crystal  symmetry  system  method  remark  result
unsupported 8-cation-layer (110) slab cleaved from ferroelectric o-HfO2 (Pca21)  -  polar axis: c, adsorbates: none  LDA on r²SCAN+rVV10 geometries  not checked against measurements  specific surface energy (mean of both faces) 1.87 J m⁻²; relative energy ΔE referenced to monoclinic P21/c bulk 581.8 meV per cation; parent bulk phase energy with the monoclinic (P21/c) bulk set to zero 48.6 meV per cation; absolute difference in E_vac between the top and bottom surfaces 0.01 eV
Co_W with an adjacent Se vacancy in freestanding single-layer 2H-WSe2  -  -  r²SCAN+rVV10  such values missed their lab check  E(1+/0) - E_VBM 0.19 eV; E_CBM - E(1+/0) 1.51 eV; position of the +1/0 defect transition level relative to E_vac -5.15 eV; E(0/1−) - E_VBM 1.11 eV; E_CBM - E(0/1−) 0.59 eV; position of the 0/-1 defect transition level relative to E_vac -4.24 eV
the transition state of the gas-phase protolysis Rh(EtCp)(CO)2 + HI → RhI(CO)2 + EtCpH  -  singlet path; EtCpH: 1-ethylcyclopentadiene  ωB97X-D3(BJ)  -  length of the forming H–C bond 1.36 angstrom; MBO of the forming H–C bond 0.45
rutile TiO2 with 1 Al for Ti and 1 Ta for Ti in 8 formula units  -  lowest arrangement found, (001) film at +2% biaxial strain, space group Cm  r²SCAN+rVV10  not checked against measurements  largest deviation of O from its ideal lattice site 0.06 angstrom
amorphous In-Ga-Zn oxide (In:Ga:Zn = 4:2:3)  -  Ga atom (bonded to 5 O; 3.57 Å from the defect) at interstitial H (charge -1; as a hydroxyl; nearest metals Ga at 2.2 Å, Zn at 2.2 Å, Ga at 2.5 Å, Zn at 2.6 Å and In at 3.1 Å)  DFT-r2SCAN  not checked against measurements; a learned potential made the glass; metals trap two of the electrons, and in HSE06 such forms are almost never as stable as charge +1; includes a lasting rearrangement of the glass; without the cell's charged background, about 0.2 eV higher per unit of positive charge; with the core hole its sign may differ  Ga 1s XPS binding energy shift (initial-state approximation) referenced to the mean of all Ga sites in the defect-free film 0.06 eV; initial-state contribution to the Ga 1s binding energy shift, referenced to the same atom with no defect present -0.08 eV
amorphous In-Ga-Zn-O (In:Ga:Zn = 3:2:1)  -  O atom (bonded to 3 In and 1 Zn at 1.94 to 2.23 Å), defect-free quenched configuration #1  HSE06 on r²SCAN geometries  such values missed their lab check; a learned potential made the glass  C_Q(¹⁷O) 3.21 MHz
(110)-oriented AlPd surface  P213  outer planes as cut: Al/Al/AlPd/Pd at depths of 0.0/0.4/1.1/1.8 Å  RPBE//rev-vdW-DF2  not checked against measurements  specific surface energy (at mid-range chemical potentials) 1.55 J m⁻²
ZrO2 in the tetragonal P42/nmc phase  -  on a (111) polar-phase template at +1% epitaxial strain, each phase in its own minimum-energy orientation  r²SCAN+rVV10  -  V per cation 33.94 Å^3; average biaxial film stress σf (compressive negative) 2.4 GPa